{"compound": "Ge2ZrTiO8", "space_group": "C222", "method": "HSE06", "computed bandgap energy [eV]": 4.5}
{"compound": "Na4H3F", "space_group": "P4/mmm", "system": "(110) surface, 4.8 Å film", "method": "HSE06@PBE", "electron affinity [eV]": 0.9}
{"compound": "AlGa2In3Sb6", "space_group": "C2", "method": "PBEsol", "ΔHf [eV/atom]": -0.1}
{"compound": "MgScGaO4", "space_group": "R3m", "method": "MACE-MPA-0 (machine-learned potential)", "incompressibility [GPa]": 153}